Relaxed structures from a DFT study of Rh on Al's site in Al8SbAs7 (F-43m)

They can include metastable forms and reference structures, such as a clean host or a free molecule. Learned potentials proposed many of the starting structures, and made any amorphous part.

A periodic cell (Al31As28RhSb4, charge -1, net moment 3 μB), relaxed in HSE06:
64
Lattice="0 11.485 0 -11.485 0 0 0 0 11.485" pbc="T T T"
Sb -5.748 5.738 0.01
Sb -11.422 0.065 0.057
Al -4.319 1.426 1.426
Al -1.438 4.3 1.441
Al -10.06 7.167 1.426
Al -7.186 10.048 1.441
Al -7.269 4.217 1.466
Al -4.249 7.237 1.484
Al -1.469 10.017 1.463
Rh -9.949 1.536 1.566
As -2.87 0.003 2.861
As -5.749 2.867 2.862
As -0.032 2.877 2.876
As -8.619 5.738 2.862
As -2.88 5.742 2.87
As -11.484 8.616 2.861
As -5.743 8.606 2.87
As -8.608 11.454 2.876
Al -7.256 1.476 4.228
Al -10.01 4.23 4.228
Al -1.491 7.235 4.243
Al -4.251 9.996 4.243
Al -1.438 1.447 4.299
Al -4.322 4.302 4.302
Al -7.184 7.164 4.302
Al -10.039 10.048 4.299
Sb -5.737 0.008 5.743
As -8.62 2.866 5.737
As -2.883 2.872 5.738
Sb -11.478 5.749 5.743
As -5.75 5.737 5.738
As -8.615 8.603 5.738
As -2.873 8.613 5.743
As -0.003 11.483 5.726
Al -10.061 1.426 7.168
Al -4.248 1.499 7.245
Al -1.495 4.249 7.228
Al -7.185 4.301 7.17
Al -9.987 7.237 7.245
Al -4.316 7.17 7.17
Al -7.238 9.991 7.227
Al -1.429 10.057 7.168
As -8.616 0 8.607
As -5.752 2.869 8.611
As -0.001 2.87 8.607
As -8.617 5.734 8.611
As -2.876 5.746 8.611
As -5.741 8.611 8.611
As -0.007 8.621 8.617
As -2.865 11.479 8.617
Al -1.47 1.477 10.013
Al -4.261 4.248 9.993
Al -7.238 7.225 9.993
Al -10.009 10.016 10.013
Al -7.197 1.445 10.057
Al -10.041 4.289 10.057
Al -1.433 7.172 10.054
Al -4.315 10.053 10.054
As -8.633 2.853 11.467
As -2.876 2.868 11.483
As -0.005 5.731 11.479
As -8.618 8.61 11.482
As -2.868 8.619 11.476
As -5.755 11.481 11.478

A periodic cell (Al31As28RhSb4, charge +2), relaxed in DD-RSH-CAM:
64
Lattice="0 11.485 0 -11.485 0 0 0 0 11.485" pbc="T T T"
As -2.889 2.869 0.004
As -8.617 8.597 0.004
Sb -11.391 0.095 0.055
As -8.705 2.781 0.071
Al -4.319 1.425 1.429
Al -1.463 4.337 1.376
Al -10.061 7.167 1.429
Al -7.149 10.024 1.376
Al -7.264 4.222 1.532
Al -4.26 7.226 1.464
Al -1.486 10 1.526
Rh -9.992 1.494 1.584
As -8.609 0.019 2.844
As -11.467 2.877 2.844
As -2.876 0.013 2.863
As -5.718 2.88 2.864
As -2.876 5.737 2.872
As -8.606 5.769 2.864
As -11.473 8.61 2.863
As -5.749 8.61 2.872
Al -7.229 1.559 4.242
Al -9.927 4.257 4.242
Al -1.503 7.245 4.237
Al -4.241 9.983 4.237
Al -1.454 1.401 4.323
Al -4.314 4.317 4.318
Al -7.169 7.172 4.318
Al -10.085 10.032 4.323
As -0.002 0 5.735
As -2.876 2.87 5.73
As -5.746 5.74 5.747
Sb -0.019 5.731 5.721
As -8.616 8.61 5.73
As -2.875 8.611 5.746
Sb -5.755 11.467 5.721
As -8.612 2.874 5.765
Al -10.062 1.424 7.16
Al -4.265 1.505 7.24
Al -7.172 4.314 7.186
Al -1.513 4.253 7.231
Al -9.982 7.221 7.24
Al -4.316 7.17 7.17
Al -7.233 9.974 7.231
Al -1.435 10.052 7.159
As -8.611 0.009 8.588
As -11.477 2.875 8.588
As -5.773 2.864 8.631
As -8.622 5.713 8.631
As -2.879 5.752 8.613
As -5.734 8.607 8.613
As -0.017 8.628 8.622
As -2.858 11.47 8.622
Al -1.504 1.556 9.969
Al -4.264 4.25 9.979
Al -7.237 7.222 9.979
Al -9.929 9.982 9.969
Al -7.183 1.381 10.053
Al -10.105 4.303 10.053
Al -1.443 7.177 10.05
Al -4.309 10.043 10.05
Sb -5.777 5.709 11.481
As -0.005 5.753 11.477
As -2.851 8.635 11.479
As -5.733 11.481 11.477

A periodic cell (Al31As28RhSb4), relaxed in DD-RSH-CAM with forces of up to 0.12 eV/Å left:
64
Lattice="0 11.485 0 -11.485 0 0 0 0 11.485" pbc="T T T"
As -5.797 0.014 0.009
As -2.888 2.862 0.008
As -8.627 8.603 0.012
As -2.832 8.668 0.011
Sb -11.325 0.168 0.148
Al -4.337 1.419 1.435
Al -7.28 4.228 1.422
Al -1.383 4.236 1.42
Al -10.071 7.158 1.435
Rh -9.745 1.575 1.523
Al -4.229 7.252 1.479
Al -7.258 10.085 1.45
Al -1.432 10.051 1.513
As -11.408 2.686 2.816
As -5.793 2.857 2.842
As -8.62 5.724 2.847
As -2.866 5.692 2.849
As -5.775 8.618 2.86
As -0.017 8.585 2.884
As -2.89 11.481 2.876
As -8.816 11.434 2.955
Al -7.309 1.486 4.225
Al -9.973 4.184 4.206
Al -1.524 7.205 4.243
Al -4.265 9.973 4.247
Al -1.432 1.391 4.317
Al -4.341 4.283 4.282
Al -7.185 7.148 4.294
Al -10.119 9.966 4.402
Sb -5.758 0.003 5.724
As -2.873 2.865 5.703
Sb -11.481 5.716 5.71
As -5.738 5.735 5.726
As -8.598 8.583 5.748
As -8.618 2.868 5.769
As -2.88 8.602 5.753
As -0.035 11.456 5.785
Al -10.07 1.421 7.175
Al -4.232 1.5 7.229
Al -1.515 4.248 7.213
Al -7.167 4.316 7.17
Al -9.996 7.248 7.23
Al -4.321 7.167 7.176
Al -7.234 9.983 7.234
Al -1.461 10.04 7.214
As -8.605 0.01 8.597
As -5.728 2.877 8.592
As -0.004 2.889 8.585
As -8.598 5.782 8.572
As -2.866 5.757 8.612
As -5.725 8.624 8.621
As -2.86 0.005 8.664
As -0.005 8.635 8.655
Al -7.187 1.466 10.021
Al -1.443 1.526 10.031
Al -4.248 4.255 9.986
Al -10.059 4.374 9.963
Al -7.232 7.246 9.989
Al -9.964 10.042 10.03
Al -1.44 7.178 10.077
Al -4.329 10.067 10.088
As -8.655 2.946 11.319
As -0.001 5.727 11.477
Sb -5.733 5.756 11.481

A periodic cell (Al31As28RhSb4, charge -1, net moment 1 μB), relaxed in DD-RSH-CAM:
64
Lattice="0 11.485 0 -11.485 0 0 0 0 11.485" pbc="T T T"
As -5.799 0.005 0.011
As -2.893 2.879 0.013
Sb -5.74 5.752 0.003
As -8.618 8.594 0.006
As -2.84 8.672 0.014
Sb -11.308 0.151 0.148
Al -4.341 1.423 1.431
Al -7.298 4.225 1.424
Al -10.076 7.159 1.431
Rh -9.736 1.552 1.534
Al -1.422 4.274 1.466
Al -4.232 7.251 1.484
Al -7.219 10.038 1.47
Al -1.43 10.061 1.507
As -11.479 2.754 2.781
As -5.805 2.852 2.846
As -2.886 0.01 2.878
As -8.638 5.721 2.858
As -2.896 5.721 2.868
As -5.748 8.596 2.873
As -0.02 8.588 2.886
As -8.742 11.346 2.904
Al -7.329 1.443 4.199
Al -10.048 4.186 4.189
Al -4.262 9.986 4.249
Al -1.429 1.459 4.29
Al -4.357 4.285 4.29
Al -7.194 7.147 4.298
Al -1.528 7.215 4.255
Al -10.086 9.979 4.376
Sb -5.758 0.012 5.731
As -8.644 2.861 5.727
As -2.894 2.873 5.722
As -5.755 5.733 5.737
Sb -0.001 5.734 5.731
As -0.03 11.478 5.746
As -8.606 8.579 5.761
As -2.881 8.619 5.763
Al -10.075 1.424 7.168
Al -4.238 1.5 7.242
Al -7.195 4.296 7.156
Al -1.522 4.254 7.22
Al -10.003 7.248 7.243
Al -4.327 7.172 7.177
Al -7.238 9.988 7.234
Al -1.445 10.066 7.2
As -8.615 0.008 8.6
As -5.746 2.871 8.592
As -0.011 2.89 8.592
As -8.612 5.766 8.575
As -2.878 5.761 8.62
As -5.731 8.626 8.625
As -0.008 8.644 8.648
As -2.849 0.016 8.668
Al -7.205 1.47 10.038
Al -4.264 4.249 9.986
Al -10.063 4.364 9.992
Al -7.239 7.231 9.985
Al -9.979 10.038 10.041
Al -1.43 1.521 10.064
Al -1.443 7.19 10.074
Al -4.327 10.075 10.084
As -8.661 2.935 11.331
As -0.025 5.734 11.483

A periodic cell (Al31As28RhSb4, charge -2, net moment 2 μB), relaxed in DD-RSH-CAM with forces of up to 0.11 eV/Å left:
64
Lattice="0 11.485 0 -11.485 0 0 0 0 11.485" pbc="T T T"
As -2.869 2.861 0.01
Sb -5.745 5.74 0.029
As -0.014 5.716 0.003
As -8.626 8.617 0.009
As -5.774 11.473 0.004
Sb -11.337 0.149 0.139
Al -4.326 1.419 1.429
Al -7.298 4.19 1.447
Al -10.067 7.161 1.429
Al -1.431 10.056 1.441
Rh -9.778 1.688 1.523
Al -1.41 4.255 1.484
Al -4.234 7.253 1.486
Al -7.231 10.073 1.484
As -5.778 2.845 2.862
As -0.019 2.785 2.867
As -8.641 5.71 2.864
As -2.883 5.731 2.862
As -5.754 8.603 2.863
As -0.006 8.616 2.862
As -8.698 11.454 2.881
As -2.869 11.483 2.862
Al -7.297 1.43 4.215
Al -10.057 4.189 4.213
Al -1.502 7.231 4.235
Al -4.254 9.986 4.234
Al -1.443 1.452 4.306
Al -4.338 4.293 4.286
Al -7.192 7.148 4.287
Al -10.038 10.036 4.312
As -8.628 2.859 5.731
As -2.898 2.875 5.731
As -5.753 5.732 5.735
As -8.61 8.586 5.734
As -2.876 8.611 5.746
As -0.017 11.47 5.733
Sb -5.729 0.013 5.751
Sb -11.474 5.756 5.75
Al -10.068 1.419 7.165
Al -1.509 4.242 7.228
Al -7.193 4.293 7.163
Al -4.318 7.169 7.175
Al -7.244 9.979 7.229
Al -1.435 10.052 7.186
Al -4.223 1.501 7.253
Al -9.986 7.262 7.252
As -5.734 2.871 8.589
As -0.014 2.862 8.605
As -2.88 5.745 8.62
As -8.614 5.754 8.587
As -5.741 8.607 8.621
As -0.01 8.63 8.638
As -8.625 11.473 8.605
As -2.857 11.476 8.639
Al -7.173 1.441 10.016
Al -4.259 4.236 10.004
Al -10.049 4.319 10.011
Al -7.249 7.228 10.004
Al -1.44 1.448 10.053
Al -1.435 7.17 10.065
Al -10.039 10.046 10.052
Al -4.318 10.053 10.067
As -8.553 2.942 11.298
As -2.851 8.635 11.48

A periodic cell (Al31As28RhSb4, charge +1, net moment 1 μB), relaxed in DD-RSH-CAM:
64
Lattice="0 11.485 0 -11.485 0 0 0 0 11.485" pbc="T T T"
As -2.892 2.866 0.008
As -8.623 8.597 0.01
Sb -11.395 0.091 0.097
Al -4.331 1.421 1.43
Al -1.426 4.288 1.393
Al -10.068 7.158 1.43
Al -7.2 10.06 1.398
Rh -9.93 1.545 1.543
Al -7.265 4.226 1.468
Al -4.24 7.246 1.477
Al -1.482 10.006 1.528
As -5.75 2.874 2.849
As -8.611 5.743 2.85
As -2.892 0.003 2.869
As -11.481 2.781 2.869
As -2.869 5.714 2.861
As -5.77 8.618 2.863
As -0.002 8.595 2.871
As -8.71 11.478 2.882
Al -7.271 1.536 4.224
Al -9.947 4.219 4.222
Al -1.515 7.228 4.239
Al -4.257 9.975 4.24
Al -1.467 1.386 4.338
Al -4.328 4.302 4.301
Al -7.182 7.161 4.303
Al -10.104 10.012 4.347
As -2.882 2.872 5.724
As -5.745 5.74 5.734
Sb -0.006 5.722 5.718
As -8.613 8.603 5.729
As -2.88 8.607 5.748
Sb -5.765 11.48 5.721
As -8.616 2.871 5.767
As -0.018 11.471 5.76
Al -10.066 1.423 7.169
Al -4.245 1.502 7.237
Al -1.514 4.245 7.23
Al -7.17 4.317 7.175
Al -9.985 7.241 7.238
Al -4.319 7.169 7.171
Al -7.243 9.975 7.234
Al -1.446 10.043 7.184
As -8.605 0.016 8.593
As -11.475 2.884 8.592
As -5.744 2.875 8.601
As -8.612 5.744 8.601
As -2.873 5.756 8.611
As -5.731 8.615 8.613
As -0.012 8.634 8.641
As -2.854 11.477 8.642
Al -7.173 1.434 10.026
Al -1.477 1.549 9.996
Al -10.058 4.322 10.022
Al -4.252 4.251 9.978
Al -7.238 7.237 9.979
Al -9.938 10.01 9.995
Al -1.439 7.173 10.061
Al -4.318 10.053 10.063
As -8.653 2.846 11.439
As -5.76 0.007 11.474
As -11.484 5.733 11.472
Sb -5.748 5.741 11.48
As -2.846 8.644 11.48

A periodic cell (Al31As28RhSb4, charge -4), relaxed in DD-RSH-CAM:
64
Lattice="0 11.485 0 -11.485 0 0 0 0 11.485" pbc="T T T"
As -0.013 5.715 -0.001
As -2.84 8.646 0.027
As -5.77 11.472 -0.001
Sb -5.926 5.56 0.182
Sb -11.134 0.352 0.341
Al -4.319 1.416 1.44
Al -10.069 7.166 1.44
Al -4.3 7.186 1.437
Al -1.362 10.123 1.435
Al -1.502 4.312 1.455
Al -7.174 9.984 1.455
Al -7.687 3.799 1.707
Rh -9.515 1.971 1.982
As -0.216 2.835 2.834
As -8.65 11.27 2.835
As -5.707 2.851 2.88
As -8.634 5.779 2.88
As -2.909 5.773 2.885
As -5.712 8.577 2.885
As -0.036 8.597 2.871
As -2.889 11.45 2.871
Al -7.655 1.688 3.847
Al -9.799 3.831 3.848
Al -1.489 1.442 4.307
Al -4.319 4.292 4.312
Al -7.193 7.167 4.312
Al -1.465 7.186 4.3
Al -10.044 9.997 4.307
Al -4.3 10.02 4.3
Sb -5.856 0.144 5.619
Sb -11.342 5.63 5.619
As -0.009 11.477 5.718
As -8.617 2.868 5.792
As -2.903 2.87 5.769
As -5.75 5.735 5.756
As -8.615 8.583 5.769
As -2.867 8.618 5.766
Al -10.062 1.424 7.173
Al -4.265 1.442 7.229
Al -7.192 4.293 7.196
Al -1.472 4.303 7.174
Al -10.044 7.221 7.229
Al -4.309 7.177 7.199
Al -7.182 10.014 7.174
Al -1.423 10.062 7.206
As -5.721 2.864 8.595
As -0.041 2.873 8.584
As -2.878 5.742 8.635
As -8.622 5.765 8.595
As -5.744 8.607 8.635
As -8.612 11.445 8.583
As -2.811 0.016 8.686
As -11.469 8.675 8.686
Al -7.19 1.435 9.998
Al -10.051 4.296 9.998
Al -4.332 4.288 10.043
Al -7.197 7.154 10.043
Al -1.359 1.468 10.14
Al -1.436 7.188 10.069
Al -4.297 10.049 10.069
Al -10.018 10.127 10.14
As -8.689 2.797 11.27
As -2.904 2.872 11.466
As -8.614 8.581 11.466

A periodic cell (Al31As28RhSb4, charge -3, net moment 1 μB), relaxed in DD-RSH-CAM:
64
Lattice="0 11.485 0 -11.485 0 0 0 0 11.485" pbc="T T T"
As -2.867 2.878 0.001
As -8.609 8.62 0.001
As -2.859 8.628 0
Sb -11.237 0.248 0.2
Sb -5.968 5.519 0.258
Al -4.312 1.431 1.43
Al -10.054 7.173 1.43
Al -4.307 7.178 1.405
Al -1.395 10.09 1.397
Rh -9.576 1.893 1.514
Al -1.397 4.266 1.48
Al -7.219 10.087 1.481
Al -7.801 3.682 1.771
As -2.846 0.001 2.845
As -2.868 5.763 2.845
As -5.722 8.617 2.846
As 0 8.638 2.846
As -8.643 0.051 2.867
As -11.424 2.842 2.855
As -5.742 2.826 2.895
As -8.66 5.741 2.894
Al -1.485 7.248 4.234
Al -4.239 10.004 4.235
Al -7.249 1.436 4.256
Al -1.394 1.477 4.254
Al -10.054 4.24 4.258
Al -4.32 4.312 4.265
Al -7.174 7.164 4.264
Al -10.012 10.086 4.26
As 0 0.001 5.716
As -8.61 2.878 5.743
As -2.871 2.882 5.685
As -5.742 5.743 5.724
As -8.603 8.612 5.687
As -2.869 8.619 5.749
Sb -0.016 5.782 5.795
Sb -5.705 11.474 5.794
Al -10.054 1.432 7.16
Al -4.179 1.513 7.236
Al -7.179 4.307 7.176
Al -1.558 4.261 7.229
Al -4.316 7.171 7.184
Al -9.974 7.307 7.235
Al -7.224 9.931 7.229
Al -1.421 10.067 7.178
As -5.687 2.884 8.572
As -0.054 2.866 8.563
As -8.602 5.801 8.57
As -11.483 8.659 8.65
As -8.62 11.433 8.564
As -2.827 0.004 8.652
As -2.921 5.74 8.661
As -5.747 8.566 8.661
Al -7.149 1.402 9.927
Al -10.089 4.344 9.921
Al -1.407 1.451 10.083
Al -4.35 4.297 10.101
Al -7.189 7.137 10.101
Al -1.44 7.18 10.058
Al -4.308 10.047 10.058
Al -10.036 10.079 10.082
As -8.514 2.981 11.053
As -5.762 0.002 11.47
As -0.001 5.727 11.469

A periodic cell (Al31As28RhSb4, net moment 2 μB), relaxed in DD-RSH-CAM:
64
Lattice="0 11.485 0 -11.485 0 0 0 0 11.485" pbc="T T T"
As -2.894 2.882 0.002
Sb -5.748 5.738 -0.001
As -8.604 8.593 0.002
As -2.844 8.642 -0.001
Sb -11.392 0.094 0.093
Al -4.325 1.424 1.426
Al -1.464 4.328 1.422
Al -10.062 7.161 1.426
Al -7.158 10.022 1.423
Al -7.271 4.215 1.454
Al -4.245 7.242 1.479
Al -1.469 10.017 1.519
Rh -9.952 1.534 1.598
As -0.079 2.849 2.84
As -8.637 11.407 2.84
As -2.887 0.005 2.874
As -5.756 2.866 2.852
As -8.62 5.73 2.852
As -2.89 5.746 2.875
As -11.481 8.599 2.874
As -5.741 8.596 2.875
Al -7.27 1.482 4.207
Al -10.004 4.216 4.207
Al -1.462 1.432 4.319
Al -4.332 4.3 4.302
Al -7.186 7.154 4.302
Al -1.505 7.233 4.252
Al -10.055 10.024 4.319
Al -4.253 9.981 4.252
Sb -5.75 0.003 5.732
As -8.627 2.859 5.725
As -2.89 2.875 5.741
Sb -11.483 5.736 5.731
As -5.749 5.737 5.738
As -8.611 8.596 5.741
As -0.004 11.482 5.726
As -2.868 8.618 5.759
Al -10.062 1.424 7.161
Al -4.249 1.499 7.247
Al -7.186 4.3 7.158
Al -1.505 4.253 7.229
Al -9.987 7.237 7.247
Al -4.315 7.171 7.171
Al -7.233 9.982 7.229
Al -1.423 10.063 7.178
As -8.602 0.012 8.595
As -2.841 0.005 8.641
As -11.474 2.884 8.595
As -5.755 2.872 8.603
As -8.614 5.731 8.603
As -2.869 5.759 8.614
As -11.481 8.645 8.641
As -5.727 8.617 8.614
Al -7.182 1.442 10.048
Al -1.462 1.542 10.022
Al -10.044 4.304 10.048
Al -4.263 4.255 9.977
Al -7.231 7.223 9.977
Al -9.944 10.025 10.022
Al -1.428 7.181 10.06
Al -4.305 10.059 10.06
As -8.662 2.825 11.454
As -0.004 5.735 11.476
As -5.751 11.482 11.476

A periodic cell (Al31As28RhSb4, charge -1, net moment 3 μB), relaxed in DD-RSH-CAM:
64
Lattice="0 11.485 0 -11.485 0 0 0 0 11.485" pbc="T T T"
Sb -11.441 0.046 0.037
As -2.875 2.869 0
Sb -5.745 5.741 0.009
As -8.617 8.611 -0.001
Al -4.32 1.426 1.427
Al -1.437 4.302 1.445
Al -10.06 7.167 1.427
Al -7.184 10.049 1.445
Al -7.264 4.223 1.461
Al -4.248 7.238 1.486
Al -1.474 10.012 1.466
Rh -9.966 1.52 1.552
As -2.869 0.004 2.862
As -5.749 2.868 2.861
As -0.037 2.883 2.883
As -8.618 5.737 2.861
As -2.88 5.743 2.87
As -11.482 8.617 2.862
As -5.742 8.606 2.87
As -8.603 11.449 2.883
Al -7.252 1.473 4.232
Al -10.013 4.234 4.232
Al -1.491 7.236 4.243
Al -4.25 9.995 4.243
Al -1.438 1.45 4.302
Al -4.322 4.302 4.302
Al -7.184 7.165 4.302
Al -10.036 10.048 4.302
Sb -5.735 0.008 5.745
As -8.62 2.866 5.737
As -2.884 2.872 5.74
As -5.75 5.737 5.737
Sb -11.479 5.751 5.745
As -8.614 8.602 5.74
As -2.872 8.614 5.743
As -0.003 11.483 5.726
Al -10.061 1.426 7.168
Al -4.248 1.5 7.245
Al -1.495 4.248 7.229
Al -7.185 4.301 7.17
Al -9.986 7.238 7.245
Al -4.316 7.17 7.17
Al -7.238 9.991 7.229
Al -1.429 10.057 7.168
As -8.615 0.002 8.608
As -11.484 2.871 8.608
As -5.751 2.87 8.61
As -8.616 5.735 8.61
As -2.875 5.747 8.611
As -5.74 8.611 8.611
As -0.007 8.618 8.615
As -2.868 11.479 8.615
Al -1.476 1.479 10.007
Al -4.259 4.247 9.993
Al -7.239 7.227 9.993
Al -10.007 10.01 10.007
Al -7.194 1.449 10.058
Al -10.037 4.292 10.058
Al -1.433 7.171 10.055
Al -4.315 10.053 10.055
As -8.625 2.861 11.462
As -0.004 5.731 11.479
As -2.87 8.617 11.476
As -5.755 11.482 11.479

A periodic cell (Al31As28RhSb4, charge +1, atomic moments summing to 0.6 μB), relaxed in r2SCAN:
64
Lattice="0 11.485 0 -11.485 0 0 0 0 11.485" pbc="T T T"
Sb -11.39 0.095 0.09
Al -4.325 1.424 1.422
Al -1.422 4.297 1.382
Al -10.063 7.167 1.424
Al -7.191 10.047 1.402
Rh -9.899 1.532 1.534
Al -7.261 4.237 1.47
Al -4.238 7.239 1.464
Al -1.476 10.008 1.518
As -11.46 2.803 2.847
As -5.757 2.864 2.845
As -2.88 0.009 2.864
As -8.612 5.75 2.851
As -2.868 5.714 2.858
As -11.484 8.599 2.871
As -5.752 8.613 2.865
As -8.69 11.459 2.894
Al -7.263 1.52 4.229
Al -9.948 4.23 4.221
Al -1.509 7.227 4.234
Al -4.246 9.984 4.237
Al -1.445 1.398 4.32
Al -4.328 4.294 4.294
Al -7.177 7.164 4.304
Al -10.089 10.007 4.347
As -2.875 2.868 5.714
As -5.737 5.74 5.726
Sb -0.006 5.731 5.72
As -8.61 8.6 5.737
As -2.874 8.609 5.74
Sb -5.748 11.476 5.729
As -0.012 11.468 5.748
As -8.611 2.874 5.756
Al -10.063 1.425 7.154
Al -4.246 1.514 7.234
Al -1.512 4.246 7.218
Al -7.164 4.317 7.166
Al -9.977 7.233 7.237
Al -4.314 7.17 7.165
Al -7.236 9.979 7.232
Al -1.444 10.049 7.175
As -8.609 0.015 8.586
As -11.474 2.882 8.581
As -5.747 2.879 8.603
As -8.603 5.742 8.598
As -2.87 5.754 8.604
As -5.726 8.619 8.608
As -0.009 8.63 8.625
As -2.86 11.482 8.633
Al -7.18 1.433 10.023
Al -1.471 1.543 9.986
Al -10.063 4.33 10.009
Al -4.253 4.254 9.974
Al -7.231 7.237 9.973
Al -9.945 10.01 9.984
Al -1.441 7.179 10.055
Al -4.32 10.059 10.064
As -8.655 2.871 11.434
As -5.767 0.012 11.476
As -2.883 2.864 11.48
As -11.479 5.743 11.463
Sb -5.747 5.742 11.47
As -8.621 8.602 11.481
As -2.848 8.648 11.477
